DFT results

Q: What does PBEsol give for the step along [001] on the (110) surface of NiAl (space group Pm-3m) (unreconstructed, one layer high, from the vicinal (210) surface with terraces 6.1 Å wide, second lowest-energy edge termination in PBEsol at midway chemical potentials, whose least coordinated atom is Ni with 8 neighbours, with 0.5 fewer Al atoms per period than the crystal and its terraces would have, for the Al atom with 10 neighbours within 2.98 Å)?
A: The atomic shift from the bulk-truncated position perpendicular to the vicinal plane (positive toward the vacuum) is 0.06 Å and the average relative bond-length change Δd/d_bulk is 0.4 %.

Task: estimate the PBEsol result for the [11-2]-oriented open step edge on the (111) face of nickel disilicide (CaF2-type, unreconstructed vicinal (021), 3.8 Å wide terraces terminated by a complete Si-Ni-Si trilayer, monolayer-high step, lowest-energy edge (PBEsol, midpoint of the chemical potential range), 1 extra Si per period beyond the bulk and terrace composition, least coordinated atom Si (CN = 6), average for Si sites with CN = 8 within 2.80 Å).
Answer: atomic shift from the bulk-truncated position perpendicular to the vicinal plane (positive toward the vacuum) 0.17 Å and average relative bond-length change Δd/d_bulk 2.0 %

Task: estimate the PBEsol result for the ledge along [001] on the (110)-oriented surface of copper (space group Fm-3m) (stepped (650) face without reconstruction, monolayer steps, 13.9 Å terrace width, mean of the 11-coordinate Cu atoms counting bonds up to 3.03 Å).
Answer: atomic shift from the bulk-truncated position perpendicular to the vicinal plane (positive toward the vacuum) 0.04 Å, average relative bond-length change Δd/d_bulk -0.4 % and occupied d-band center relative to the Fermi level -2.81 eV

Q: What does r²SCAN give for the AlIr(110) surface (space group Pm-3m) (Ir site 2.30 Å under the highest surface atom, optimized 1×1 slab, 16.9 Å thick, cut between layers with spacing d = 2.12 Å, Ir + Al termination at both top and bottom)?
A: The z − z_bulk (z along the outward surface normal) is -0.06 Å, the in-plane displacement from the bulk position is 0.00 Å, the QTAIM atomic charge is -2.03 e and the minimum Ir-Al distance is 2.526 Å.

Q: What does PBEsol give for a kink in a step parallel to the [011] direction on the (100) facet of iridium (space group Fm-3m) (Ir atom with coordination number 9 (cutoff 3.25 Å) on the unreconstructed (11 -2 1) vicinal surface, kink spacing 8.1 Å, terrace width 9.9 Å)?
A: The atomic shift from the bulk-truncated position perpendicular to the vicinal plane (positive toward the vacuum) is 0.00 Å, the average relative bond-length change Δd/d_bulk is -0.7 % and the occupied d-band center relative to the Fermi level is -3.15 eV.

Q: What does PBEsol give for the step along [-12-10] (that of faces tilted towards (0001)) on the (10-11) surface of Ru (space group P63/mmc) (unreconstructed, terrace ending in a close pair of planes, one layer high, from the vicinal (30-34) surface with terraces 15.6 Å wide, second lowest-energy edge termination in PBEsol, whose least coordinated atom is Ru with 7 neighbours, mean over the Ru atoms with 8 neighbours within 3.15 Å)?
A: The atomic shift from the bulk-truncated position perpendicular to the vicinal plane (positive toward the vacuum) is -0.11 Å, the average relative bond-length change Δd/d_bulk is -1.6 % and the occupied d-band center relative to the Fermi level is -2.62 eV.

Task: estimate the PBEsol result for the ledge along [001] on the (110)-oriented surface of molybdenum disilicide (C11b structure, unreconstructed, one layer high, from the vicinal (310) surface with terraces 4.5 Å wide, mean over the Si atoms with 8 neighbours within 3.13 Å).
Answer: atomic shift from the bulk-truncated position perpendicular to the vicinal plane (positive toward the vacuum) -0.05 Å and average relative bond-length change Δd/d_bulk -1.4 %

Q: What does PBEsol give for the ledge along [1-10] on the (110)-oriented surface of ruthenium aluminide (space group Pm-3m) (unreconstructed single-layer step, vicinal (5 5 -1) surface, terrace width 14.9 Å, most stable edge termination in PBEsol at mid-range chemical potentials, lowest-coordinated atom Al (CN 7), 0.5 excess Al atoms per period relative to bulk and terraces, averaged over Ru atoms with CN 10 (cutoff 3.09 Å))?
A: The atomic shift from the bulk-truncated position perpendicular to the vicinal plane (positive toward the vacuum) is -0.04 Å, the average relative bond-length change Δd/d_bulk is -0.5 % and the occupied d-band center relative to the Fermi level is -1.84 eV.

Task: estimate the r²SCAN result for the (100) surface of Ag (space group Fm-3m) (16.4 Å slab, relaxed in the 1×1 cell, cut between atomic planes 2.05 Å apart, for the outermost Ag atom).
Answer: z − z_bulk (z along the outward surface normal) -0.06 Å, in-plane displacement from the bulk position 0.00 Å, QTAIM atomic charge -0.02 e and closest Ag–Ag separation 2.868 Å

Q: What does PBEsol give for the B step (close-packed, with a triangular microfacet) on the (111) surface of CoSi2 (fluorite structure, unreconstructed, terrace ending in a whole Si-Co-Si layer, one layer high, from the vicinal (221) surface with terraces 10.8 Å wide, third lowest-energy edge termination in PBEsol at midway chemical potentials, whose least coordinated atom is Co with 4 neighbours, with 1 fewer Si atom per period than the crystal and its terraces would have, for the Co atom with 6 neighbours within 2.76 Å)?
A: The atomic shift from the bulk-truncated position perpendicular to the vicinal plane (positive toward the vacuum) is 0.04 Å, the average relative bond-length change Δd/d_bulk is 0.4 % and the occupied d-band center relative to the Fermi level is -1.95 eV.

Task: estimate the r²SCAN result for the (001) surface of TaAl3 (space group I4/mmm) (D022 structure, 17.0 Å slab, relaxed in the 1×1 cell, cut between atomic planes 2.12 Å apart, with Al outermost on one side and Ta and Al on the other, on the side cut with Al outermost, for the Ta atom 2.07 Å below the outermost atom).
Answer: z − z_bulk (z along the outward surface normal) 0.03 Å, in-plane displacement from the bulk position 0.00 Å, QTAIM atomic charge -1.38 e and minimum Ta-Al distance 2.711 Å

Task: estimate the PBEsol result for the open step along [11-2] on the N-ended (111) surface of TiN (space group Fm-3m) (unreconstructed, one layer high, from the vicinal (153) surface with terraces 4.5 Å wide, lowest-energy edge termination in PBEsol at midway chemical potentials, whose least coordinated atom is N with 3 neighbours, with 1 fewer N atom per period than the crystal and its terraces would have, for the N atom with 5 neighbours within 2.53 Å).
Answer: atomic shift from the bulk-truncated position perpendicular to the vicinal plane (positive toward the vacuum) -0.03 Å and average relative bond-length change Δd/d_bulk -1.2 %

Q: What does r²SCAN give for the lead telluride(100) surface (space group Fm-3m) (Pb site 0.16 Å under the highest surface atom, optimized 1×1 slab, 16.3 Å thick, cut between layers with spacing d = 3.27 Å, Pb + Te termination at both top and bottom)?
A: The z − z_bulk (z along the outward surface normal) is -0.18 Å, the in-plane displacement from the bulk position is 0.00 Å, the QTAIM atomic charge is 0.76 e and the minimum Pb-Te distance is 3.075 Å.

Task: estimate the r²SCAN result for the cobalt aluminide(111) surface (space group Pm-3m) (16.3 Å slab cleaved between layers 0.81 Å apart to expose Al and Co on opposite faces, positions optimized in the 1×1 cell, aluminum lying 0.67 Å below the highest atom of the cobalt face) (remark: r2SCAN probably overstates the clean faces' magnetism).
Answer: z − z_bulk (z along the outward surface normal) 0.03 Å, in-plane displacement from the bulk position 0.00 Å, QTAIM atomic charge 1.69 e, minimum Al-Co distance 2.399 Å and atomic moment μat 0.06 μ_B

Task: estimate the PBEsol result for the close-packed step with a triangular microfacet (type B) between (111) terraces of aluminum (space group Fm-3m) (unreconstructed monolayer-high step modeled by a (775) vicinal slab with 15.6 Å terraces, at the Al site having 11 neighbors within a radius of 3.41 Å).
Answer: atomic shift from the bulk-truncated position perpendicular to the vicinal plane (positive toward the vacuum) 0.12 Å and average relative bond-length change Δd/d_bulk 0.8 %

Q: What does r²SCAN give for the tungsten disilicide(101) surface (space group I4/mmm) (W atom 0.96 Å below the outermost atom of a relaxed 17.8 Å thick C11b slab, (1×1) surface unit cell, cleaved between layers 0.98 Å apart, silicon-terminated top and bottom)?
A: The z − z_bulk (z along the outward surface normal) is -0.08 Å, the in-plane displacement from the bulk position is 0.06 Å, the QTAIM atomic charge is 0.16 e and the minimum W-Si distance is 2.548 Å.

Task: estimate the PBEsol result for a kink in a step parallel to the [1-11] direction on the (110) facet of molybdenum (space group Im-3m) (Mo atom with coordination number 9 (cutoff 3.25 Å) on the unreconstructed (11 7 -2) vicinal surface, kink spacing 7.2 Å, terrace width 8.6 Å).
Answer: atomic shift from the bulk-truncated position perpendicular to the vicinal plane (positive toward the vacuum) -0.16 Å, average relative bond-length change Δd/d_bulk -2.2 % and occupied d-band center relative to the Fermi level -2.21 eV

Q: What does r²SCAN give for the titanium aluminide(001) surface (space group P4/mmm) (L10 structure, 16.2 Å slab, relaxed in the 1×1 cell, cut between atomic planes 2.03 Å apart, with Ti outermost on one side and Al on the other, on the side cut with Ti outermost, for the Al atom 1.97 Å below the outermost atom) (remark: r2SCAN probably overstates the clean faces' magnetism)?
A: The z − z_bulk (z along the outward surface normal) is -0.01 Å, the in-plane displacement from the bulk position is 0.00 Å, the QTAIM atomic charge is -0.80 e, the minimum Al-Ti distance is 2.795 Å and the atomic moment μat is 0.02 μ_B.

Task: estimate the r²SCAN result for the calcium fluoride(110) surface (space group Fm-3m) (fluorite, relaxed 1×1 slab, thickness 15.4 Å, interlayer spacing at the cut 1.92 Å, mixed Ca–F termination on both faces, Ca at a depth of 1.85 Å from the outermost atom).
Answer: z − z_bulk (z along the outward surface normal) 0.08 Å, in-plane displacement from the bulk position 0.00 Å, QTAIM atomic charge 1.69 e and minimum Ca-F distance 2.334 Å

Task: estimate the r²SCAN result for the magnesium fluoride(100) surface (space group P42/mnm) (rutile structure, 18.4 Å thick slab, F-terminated on both sides, relaxed in a (1×1) surface cell, cleaved between atomic planes 0.49 Å apart, Mg atom 0.96 Å below the topmost atom).
Answer: z − z_bulk (z along the outward surface normal) 0.02 Å, in-plane displacement from the bulk position 0.06 Å, QTAIM atomic charge 1.72 e and minimum Mg-F distance 1.896 Å